At the r2SCAN+U level, CuCd3O4 (Pm) shows a shear modulus μ of 21 GPa and a Young's modulus (Y) of 59 GPa.